At the PBEsol against the same mixture relaxed again level, Ti9C4 (P31m) (compare: mixture) shows a PBEsol energy relative to the mixture of competing phases of 59 meV atom⁻¹.